Formula & Space group & Case & Method & E$_{vac}$ − E$_{F}$ [eV] \\
\hline
Hf2CN & Pmmn & (010) surface, 9.2 Å film & DFT-PBEsol & 2.9 \\
D03 Fe$_{3}$Ni(110) surface & - & film thickness 6.0 Å & DFT-PBEsol & 4.9 \\
Al2PSb & R3m & (11-20) surface, 6.2 Å film & PW91 & 5.0 \\
LaRh2As2 & P4/nmm & (100) surface, 4.3 Å film & DFT (r2SCAN) & 4.0 \\